Simulation summary

Q: What does PBEsol ΔSCF on r²SCAN+rVV10 geometries give for a surface Hf atom (bonded to 6 O, and to O of the adsorbate; 3.2 Å below the adsorbate-free surface's top heavy atom) beside intact adsorbed tBuCOOH on a-HfO<sub>2</sub> functionalized with OH at 6.7 groups/nm² (θ = 0.84 nm⁻²) (remark: its lab check passed, but had no case like this; one small patch, and a learned potential made the glass; its calibration, in a metal, may not carry over; at best metastable, as a reacted form is lower; less sure for a transition metal in a compound)?
A: The core-level Hf 4f7/2 binding energy (from the vacuum level of the adsorbate-free surface, calibrated to one measured line) is 20.50 eV.